Simulation summary

| crystal | theory | remark | energy of the substitutional H above the most stable state of H there [eV] | energy of the interstitial H above the most stable state of H there [eV] |
|---|---|---|---|---|
| hydrogen diffusion along the Σ5 (210)[001] symmetric tilt grain boundary in fcc gold | RPBE | the same calculation in r2SCAN missed its lab check | 0.11 | 0.00 |